DFT results

* ordered Ga$_{0.2}$Al$_{0.8}$As$_{0.8}$Sb$_{0.2}$ in Imm2, #44, -0.75% biaxial strain in the (001) plane: r2SCAN meta-GGA elastic strain energy 0.998 meV/atom, ⟨σ$_∥$⟩ (tension positive) -0.876 GPa
* MnTbSb$_2$ in P4/nmm, #129, +2.4% biaxial strain in the (001) plane: r2SCAN meta-GGA (remark: doubtful: the cells may be in different spin or electronic states, so their differences needn't come from the stated change) elastic strain energy -27.25 meV/atom